DFT results

crystal; space group; theory; result
Sb4As3; R-3m; r2SCAN+rVV10; density of states at the Fermi level with spin-orbit coupling 0.10 per eV per atom
TiTaCo₂; P4/mmm; r2SCAN meta-GGA; "density of states at the Fermi level with spin-orbit coupling 0.70 per eV per atom; binding energy per atom relative to free atoms (SOC included) 5.66 eV/atom"
Sr₂PdSn; Amm2; r2SCAN meta-GGA; density of states at the Fermi level with spin-orbit coupling 0.59 per eV per atom
NbPt₉Cu₂; P4/mmm; r2SCAN meta-GGA; "density of states at the Fermi level with spin-orbit coupling 1.00 per eV per atom; binding energy per atom relative to free atoms (SOC included) 5.36 eV/atom"
V6FeSn; Pm-3; r2SCAN meta-GGA; density of states at the Fermi level with spin-orbit coupling 0.95 per eV per atom
Sc₂Pt₃Cu₂; C2/m; r2SCAN meta-GGA; "density of states at the Fermi level with spin-orbit coupling 0.45 per eV per atom; binding energy per atom relative to free atoms (SOC included) 5.25 eV/atom"
Ba₃Pd₄Bi₄; Pmmm; r2SCAN+rVV10; density of states at the Fermi level with spin-orbit coupling 0.32 per eV per atom
La₆RhIrIn₂; R3̄; r2SCAN meta-GGA; density of states at the Fermi level with spin-orbit coupling 0.78 per eV per atom
Ti2NiIr; Fm-3m; r2SCAN meta-GGA; "density of states at the Fermi level with spin-orbit coupling 0.85 per eV per atom; binding energy per atom relative to free atoms (SOC included) 5.74 eV/atom"
Th6Mn23-type Yb₆Fe₂₃; -; r2SCAN meta-GGA; density of states at the Fermi level with spin-orbit coupling 1.34 per eV per atom
TaRuAs; P6̄m2; r2SCAN meta-GGA; density of states at the Fermi level with spin-orbit coupling 0.21 per eV per atom
In₁₅Bi; P6̄m2; r2SCAN meta-GGA; density of states at the Fermi level with spin-orbit coupling 0.47 per eV per atom
SrPd₃Te; I4mm; r2SCAN meta-GGA; density of states at the Fermi level with spin-orbit coupling 0.75 per eV per atom
SrRhPdBi2; P21/m; r2SCAN+rVV10; density of states at the Fermi level with spin-orbit coupling 0.47 per eV per atom
NbFeSn; F4̄3m; r2SCAN meta-GGA; density of states at the Fermi level with spin-orbit coupling 0.35 per eV per atom
AgAuZn2; P4/mmm; r2SCAN meta-GGA; density of states at the Fermi level with spin-orbit coupling 0.24 per eV per atom
NiIr₂Se₄; Fd3̄m; r2SCAN meta-GGA; density of states at the Fermi level with spin-orbit coupling 0.56 per eV per atom
Hf₂ZrB₆; P6/mmm; r2SCAN meta-GGA; "density of states at the Fermi level with spin-orbit coupling 0.08 per eV per atom; binding energy per atom relative to free atoms (SOC included) 7.15 eV/atom"
SrPd₅Sn₂; Immm; r2SCAN meta-GGA; density of states at the Fermi level with spin-orbit coupling 0.48 per eV per atom
Au7InAl2; I4/mmm; r2SCAN meta-GGA; density of states at the Fermi level with spin-orbit coupling 0.25 per eV per atom
Pt₅Sn; Cmmm; r2SCAN meta-GGA; density of states at the Fermi level with spin-orbit coupling 0.70 per eV per atom
Sc₄Ru₂GaSn; R3̄m; r2SCAN meta-GGA; density of states at the Fermi level with spin-orbit coupling 0.46 per eV per atom
Ba6AgAu2; Pnnm; r2SCAN meta-GGA; density of states at the Fermi level with spin-orbit coupling 0.70 per eV per atom
MgFe4Sn6; I-42m; r2SCAN meta-GGA; density of states at the Fermi level with spin-orbit coupling 0.42 per eV per atom
Sc2HfGa5; I4mm; r2SCAN meta-GGA; density of states at the Fermi level with spin-orbit coupling 0.38 per eV per atom
AgCrIrO₆; P3̄1c; r2SCAN meta-GGA; density of states at the Fermi level with spin-orbit coupling 0.49 per eV per atom
La₂Pt₃Ge; Fmmm; r2SCAN meta-GGA; density of states at the Fermi level with spin-orbit coupling 0.37 per eV per atom
Hf₃FeSn; P2₁/m; r2SCAN meta-GGA; density of states at the Fermi level with spin-orbit coupling 0.72 per eV per atom
FeRhAu; Cmcm; r2SCAN meta-GGA; density of states at the Fermi level with spin-orbit coupling 0.47 per eV per atom
Ti₅SiSb₃; P6₃/mcm; r2SCAN meta-GGA; density of states at the Fermi level with spin-orbit coupling 0.50 per eV per atom
HfZrRh; P4/nmm; r2SCAN meta-GGA; "density of states at the Fermi level with spin-orbit coupling 0.69 per eV per atom; binding energy per atom relative to free atoms (SOC included) 6.24 eV/atom"
BaYAu₂Ge₂; P3̄m1; r2SCAN meta-GGA; density of states at the Fermi level with spin-orbit coupling 0.62 per eV per atom